Computed values

- intermetallic La3CuNi in No. 63: MACE-MPA-0 (machine-learned potential) (remark: doubtful: the cell and its end members may not have kept one structure) energy relative to the composition-weighted average of La3Cu2 and La3Ni2 in their I4/mmm forms 4.456 meV per atom